Computed values

[DFT-r2SCAN] Ca₄MgRu [C2/c, no. 15]: magnitude of C_Q(Ru) = 69.0 MHz, maximum ruthenium nuclear quadrupole resonance (NQR) frequency = 20.0 MHz
[DFT-r2SCAN] TiV₂S₄ [C2/m, no. 12]: magnitude of C_Q(V) = 1.42 MHz, maximum vanadium nuclear quadrupole resonance (NQR) frequency = 0.279 MHz
[DFT-r2SCAN] BaCoSi₂ [Pmmn, no. 59]: magnitude of C_Q(Co) = 27.9 MHz, maximum cobalt nuclear quadrupole resonance (NQR) frequency = 5.82 MHz, principal EFG component V_zz at the Si site = 2.25 ×10²¹ V/m², quadrupole asymmetry parameter for silicon = 0.49
[r²SCAN+rVV10] Mg(ClO₃)₂·2H₂O [P2₁/c, no. 14]: magnitude of C_Q(Cl) = 59.6 MHz, maximum chlorine nuclear quadrupole resonance (NQR) frequency = 29.8 MHz
[r²SCAN+rVV10] LiIn(IO₃)₄ [P1̄, no. 2]: magnitude of C_Q(In) = 98.2 MHz, maximum indium nuclear quadrupole resonance (NQR) frequency = 15.3 MHz
[DFT-r2SCAN] ZnIn₂Ga₆ [P2/m, no. 10]: magnitude of C_Q(In) = 119 MHz, maximum indium nuclear quadrupole resonance (NQR) frequency = 18.5 MHz
[r²SCAN+rVV10] CaMnSb₂ [P4/nmm, no. 129]: magnitude of C_Q(Mn) = 10.5 MHz, maximum manganese nuclear quadrupole resonance (NQR) frequency = 3.14 MHz
[DFT-r2SCAN] Hf₂MoAl [P4/mmm, no. 123]: magnitude of C_Q(Mo) = 1.25 MHz, maximum molybdenum nuclear quadrupole resonance (NQR) frequency = 0.374 MHz, principal EFG component V_zz at the Al site = 0.37 ×10²¹ V/m², quadrupole asymmetry parameter for aluminum = 0.00, magnitude of C_Q(Al) = 1.33 MHz, maximum aluminum nuclear quadrupole resonance (NQR) frequency = 0.398 MHz